molybdenum thermal ALD on the Mo(110) surface by alternating MoO₂Br₂ and B₂H₆ pulses (doses: 10 Pa for 2 s then 100 Pa for 10 s, with 5 s purges) was studied in a mean-field microkinetic model on RPBE//rev-vdW-DF2 (worse than guessing on published processes) (remark: this model missed its lab check; saturation is unsure, as dense layers rebuild the surface; no growth of Mo, with solid MoB2 favoured; that may be false, as this functional puts deposition too far uphill), where its net GPC (Mo, 100 °C) equals 0.00 atoms/nm². the MoSi₂ film grown by thermal ALD from successive Mo(C₆H₆)₂, SiH₄ and H₂ exposures, in that order, on Si-terminated tetragonal-phase MoSi₂(112) (doses: 10 Pa for 2 s then 100 Pa for 10 s then 100 Pa for 10 s, with 5 s purges) was studied in a mean-field microkinetic model on rev-vdW-DF2 (worse than guessing on published processes) (remark: this model missed its lab check; the model has no sink for the precursor's carbon, so any that stays limits growth; saturation is unsure, as dense layers rebuild the surface; no growth of MoSi2; that may be false, as this functional puts deposition too far uphill; the lack of growth may be false, as a ligand can't leave in the model), where its net GPC (Mo, 200 °C) equals 0.00 atoms/nm² and its net GPC (Si, 200 °C) equals 0.00 atoms/nm². Within a mean-field microkinetic model on rev-vdW-DF2 (worse than guessing on published processes), thermal ALD, film: Mo₃Si, starting surface: Mo₃Si(110), Si-terminated, pulse sequence: MoOCl₄, Si₂Cl₆, H₂ (doses: 10 Pa for 2 s then 100 Pa for 10 s then 100 Pa for 10 s, with 5 s purges) (remark: this model missed its lab check; some by-products' volatility is assumed; saturation is unsure, as dense layers rebuild the surface; by-products leave only because the model's crowding weakens their binding; self-limited growth, off the film's composition; the amount may depend on the film's assumed reach) is found to have a net GPC (Mo, 300 °C) of 0.20 atoms/nm² and a net GPC (Si, 300 °C) of 0.40 atoms/nm².